Simulation summary

Pca2_1 Hf0.5Zr0.5O2:(Gd,Ge) with 6.25% Gd and 3.12% Ge on the cation sublattice and 1.56% charge-compensating V_O on the O sublattice, σ = 0, Zr15Hf14Gd2GeO63 SQS (one configuration), monodomain, direction 1 = longest axis, direction 3 = +P defined from the fluorite structure by LDA (remark: not checked against measurements; functionals disagree widely) → piezoelectric constant d33 -2.6 pm/V, piezoelectric constant d33,f of a clamped film (along c) -3.61 pm/V
Be-doped wurtzite Zn0.67Mg0.33O with Be on 4.17% of cation sites, no applied stress, one SQS realization with cell contents Zn30Mg16Be2O48, uniformly poled (one domain) by r²SCAN (remark: the same calculation in r2SCAN+rVV10 missed its lab check) → piezoelectric constant d33 13.3 pm/V, piezoelectric constant d31 -6.2 pm/V, piezoelectric constant d15 -9.9 pm/V, piezoelectric constant d33,f of a clamped film (along c) 6.85 pm/V
cation-codoped polar orthorhombic HfO2 containing La (6.25% of cation sites) and P (6.25% of cation sites), σ = 0, Hf28La2P2O64 SQS (one configuration), monodomain, direction 1 = longest axis, direction 3 = +P defined from the fluorite structure by r2SCAN+rVV10 (remark: not checked against measurements; the polar phase is strongly distorted) → piezoelectric constant d33 -5.5 pm/V, piezoelectric constant d31 3.8 pm/V, piezoelectric constant d32 -5.3 pm/V, piezoelectric constant d15 6.8 pm/V, piezoelectric constant d24 1.1 pm/V, piezoelectric constant d33,f of a clamped film (along c) -6.04 pm/V
Pca2₁ Hf0.5Zr0.5O2 with 12.5% Tm on cation sites, compensated by vacancies on 3.12% of O sites, σ = 0, Hf14Zr14Tm4O62 SQS (one configuration), monodomain, direction 1 = longest axis, direction 3 = +P defined from the fluorite structure by HSE06 (remark: not checked against measurements; functionals disagree widely) → piezoelectric constant d33 -0.3 pm/V, piezoelectric constant d33,f of a clamped film (along c) -0.86 pm/V